Computed values

bare Mo(110) surface relative to amorphous SiO2 with 4.1 OH nm⁻², initial uptake of (2,4-dimethylpentadienyl)(ethylcyclopentadienyl)ruthenium with no inhibitor, P_prec = 10 Pa / transition-state theory on optB88-vdW//r²SCAN+rVV10 (no better than guessing on published processes) (remark: r2SCAN+rVV10 missed its lab check on sticking probabilities; first steps on ideal surfaces, not a film's selectivity; one patch of a glass that a learned potential made; the slab has a lower form; this approach missed its lab check on selectivity; uptake on Mo(110) may be too high; uptake on SiO2 is rough) / log10 of the uptake rate on Mo(110) over that on SiO2 (250 °C): 4.3 / log10 of the uptake rate on Mo(110) over that on SiO2 (350 °C): 3.4